Calculated properties

r2SCAN run on monoclinic F5 Ra1 Yb1 [C2/c] finished: Yb spin moment magnitude (with SOC) = 0.89 μB, total ms (with SOC) = 0.92 μB per formula unit
r2SCAN run on orthorhombic Ni5 Si3 U1 [Pnma] finished: U spin moment magnitude (with SOC) = 1.76 μB